| Formula | Symmetry | Case | Theory | Theoretical smallest direct gap [eV] | expt. |
|---|---|---|---|---|---|
| AlGa2NP2 | - | (010) slab, about 7 Å thick (on the ordered crystal's own axes) | PBE | 1.822 | - |
| AlGa4P5 | R3m, #160 | - | HSE03 | 2.511 | - |
| PtSnS2Se2 | Pm, #6 | 2D slab, 1 layer | HSE06 | 2.117 | - |
| silicon(IV) oxide | - | (100) slab, about 10 Å thick | HSE06@PBE | 6.575 | - |
| 3C-carborundum(110) | F-43m, #216 | 12.4 Å film, hydrogen-capped | r²SCAN | 2.197 | bulk SiC (cubic, F-43m): smallest direct gap 6.0 eV (300 K) |
| Ga2NAs | - | (11-20) film, about 7 Å thick (on the ordered crystal's own axes) | HSE06 | 1.285 | - |
| diamond cubic elemental silicon(111) | - | 15.8 Å film, hydrogen-capped | PBEsol | 1.528 | bulk Si (Fd-3m): smallest direct gap 3.5 eV (approximate value) |
| indium orthoniobate(001) | P2/c, #13 | 7.8 Å film | HSE06@PBE | 4.275 | - |
| ZnMg2S3(11-20) | P-3m1, #164 | 5.4 Å film | PBEsol | 0.329 | - |
| Al5P2As3 | Cm | (010) surface, 5.9 Å film | revPBE+D3(BJ) | 0.567 | - |
| AgYTe2(100) | P-421m, #113 | 3.5 Å film | r²SCAN | 1.278 | - |
| B2 KCl | Pm-3m | - | HSE06@PBE | 6.357 | KCl (rocksalt, Fm-3m): band gap 8.4 eV |
| MgCaO4(001) | P21/c, #14 | 10.3 Å film | PBE | 3.283 | - |
| platinum disulphide | P-3m1, #164 | 2D slab, 4 layers | PBE+D3(BJ) | 0.985 | - |
| ScInO3(11-20) | P3m1, #156 | 6.7 Å film | HSE06 | 3.388 | - |
| SnNaP | P63mc, #186 | - | HSE06@PBE | 2.062 | - |